Computed values

compound	symmetry	method	B0 [GPa]
SnInPd	Ima2	PET-OMat-S (machine-learned potential)	73
Cu2InYTe4	P2/m	PET-OMat-S (machine-learned potential)	37
YSc2Rh3	P4/mmm	PET-OMAD-S (machine-learned potential)	129
AlCr2Mo	Fm-3m	GGA-PBEsol	198
Bi2AsSe2	C2/m	SevenNet-l3i5 (machine-learned potential)	19
Ge5STe4	R-3m	MACE-MPA-0 (machine-learned potential)	52
GaZnTi	P-6m2	HSE	121
AlNaP2Se6	C2	PET-MAD-S 1.6+D3(BJ) (machine-learned potential)	27